Computed values

Compound & Space group & Functional & Remark & Result \\
\hline
MgAl2Se2S2 & R-3m & r2SCAN+rVV10 & - & second-order elastic constant C11 104 GPa; second-order elastic constant C12 35.9 GPa; second-order elastic constant C13 12.5 GPa; second-order elastic constant C33 47.7 GPa; second-order elastic constant C44 11.4 GPa; second-order elastic constant C14 -1.5 GPa \\
monoclinic Zn2Ca3P4 & No. 12 & DFT (r2SCAN) & - & second-order elastic constant C11 133 GPa; second-order elastic constant C12 28.4 GPa; second-order elastic constant C13 31.1 GPa; second-order elastic constant C22 129 GPa; second-order elastic constant C23 43.9 GPa; second-order elastic constant C33 122 GPa \\
monoclinic V2MnSe2S2 & No. 12 & DFT (r2SCAN) & - & second-order elastic constant C11 134 GPa; second-order elastic constant C12 31.3 GPa; second-order elastic constant C13 38.7 GPa; second-order elastic constant C22 147 GPa; second-order elastic constant C23 47.9 GPa; second-order elastic constant C33 140 GPa \\
triclinic BaCu2P2O8 & No. 2 & DFT (r2SCAN) & - & second-order elastic constant C45 3.3 GPa; second-order elastic constant C46 6.1 GPa; second-order elastic constant C56 4.6 GPa \\
monoclinic GaBa2GeP & No. 11 & r2SCAN+rVV10 & - & second-order elastic constant C46 -3.6 GPa \\
La2GeSi3 & Imm2 & DFT (r2SCAN) & - & second-order elastic constant C44 30.8 GPa; second-order elastic constant C55 41.9 GPa; second-order elastic constant C66 39.7 GPa \\
hexagonal Ti3Hf3Ge2Si & No. 189 & DFT (r2SCAN) & - & second-order elastic constant C11 273 GPa; second-order elastic constant C12 74.4 GPa; second-order elastic constant C13 108 GPa; second-order elastic constant C33 197 GPa; second-order elastic constant C44 113 GPa \\
Mg3GaBi2 & C2/m & r2SCAN+rVV10 & - & second-order elastic constant C46 -3.6 GPa \\
rhombohedral Co3FeSb12 & No. 148 & DFT (r2SCAN) & - & second-order elastic constant C11 169 GPa; second-order elastic constant C12 44.0 GPa; second-order elastic constant C13 52.2 GPa; second-order elastic constant C33 160 GPa; second-order elastic constant C44 70.2 GPa; second-order elastic constant C14 -11.3 GPa \\
orthorhombic CoNbTa & No. 69 & DFT (r2SCAN) & - & second-order elastic constant C11 370 GPa; second-order elastic constant C12 165 GPa; second-order elastic constant C13 131 GPa; second-order elastic constant C22 299 GPa; second-order elastic constant C23 220 GPa; second-order elastic constant C33 311 GPa \\
SmNi2B2 & C2/c & DFT (r2SCAN) & - & second-order elastic constant C44 81.4 GPa; second-order elastic constant C55 83.1 GPa; second-order elastic constant C66 61.7 GPa; second-order elastic constant C15 0.1 GPa; second-order elastic constant C25 -16.0 GPa; second-order elastic constant C35 9.5 GPa \\
cubic GaRhCoZr & No. 216 & DFT (r2SCAN) & - & second-order elastic constant C11 244 GPa; second-order elastic constant C12 140 GPa; second-order elastic constant C44 83.7 GPa \\
monoclinic WAgO4 & No. 13 & DFT (r2SCAN) & elastically unstable & second-order elastic constant C46 18.1 GPa \\
hexagonal Rh3Ni2Sr & No. 191 & DFT (r2SCAN) & - & second-order elastic constant C11 230 GPa; second-order elastic constant C12 100 GPa; second-order elastic constant C13 107 GPa; second-order elastic constant C33 263 GPa; second-order elastic constant C44 76.0 GPa \\
monoclinic ThCe2Ca3N6 & No. 12 & DFT (r2SCAN) & - & second-order elastic constant C44 60.2 GPa; second-order elastic constant C55 83.0 GPa; second-order elastic constant C66 86.0 GPa; second-order elastic constant C15 3.4 GPa; second-order elastic constant C25 14.6 GPa; second-order elastic constant C35 21.2 GPa \\
orthorhombic Al2Te2Se & No. 44 & r2SCAN+rVV10 & - & second-order elastic constant C44 22.3 GPa; second-order elastic constant C55 22.7 GPa; second-order elastic constant C66 9.1 GPa \\
monoclinic ScVO8Se2 & No. 14 & DFT (r2SCAN) & - & second-order elastic constant C11 125 GPa; second-order elastic constant C12 18.8 GPa; second-order elastic constant C13 28.1 GPa; second-order elastic constant C22 58.5 GPa; second-order elastic constant C23 19.6 GPa; second-order elastic constant C33 96.7 GPa \\
hexagonal BiMnMg14 & No. 187 & DFT (r2SCAN) & - & second-order elastic constant C11 71.5 GPa; second-order elastic constant C12 32.7 GPa; second-order elastic constant C13 21.4 GPa; second-order elastic constant C33 78.2 GPa; second-order elastic constant C44 17.1 GPa \\
tetragonal Ta2La2BaN6 & No. 139 & DFT (r2SCAN) & - & second-order elastic constant C11 234 GPa; second-order elastic constant C12 129 GPa; second-order elastic constant C13 74.7 GPa; second-order elastic constant C33 208 GPa; second-order elastic constant C44 62.0 GPa; second-order elastic constant C66 125 GPa \\
monoclinic C2H8Cl2CuN4 & No. 15 & r2SCAN+rVV10 & - & second-order elastic constant C46 -4.3 GPa \\
orthorhombic Pd3HfSc2Ge3 & No. 38 & DFT (r2SCAN) & - & second-order elastic constant C11 189 GPa; second-order elastic constant C12 126 GPa; second-order elastic constant C13 119 GPa; second-order elastic constant C22 200 GPa; second-order elastic constant C23 93.9 GPa; second-order elastic constant C33 208 GPa \\
coesite (SiO2) & C2/c & DFT (r2SCAN) & - & second-order elastic constant C46 -11.2 GPa \\
monoclinic Bi2Au2Sr3 & No. 12 & r2SCAN+rVV10 & - & second-order elastic constant C46 0.9 GPa \\
monoclinic Ga2Ba2Ge2P & No. 12 & DFT (r2SCAN) & - & second-order elastic constant C46 -6.9 GPa \\